At the PET-OMat-S (machine-learned potential) level, tetragonal Co<sub>2</sub>Ni<sub>7</sub>PtPd<sub>2</sub> intermetallic [No. 107] shows a heat of formation of 0.00 eV/atom.

At the DFT (PBEsol) level, the (001) facet of orthorhombic CaPtGa<sub>2</sub> intermetallic [No. 63] (13.8 Å film) (remark: doubtful) shows a density of states within about 0.2 eV of the Fermi energy of 0.468 states/eV per atom.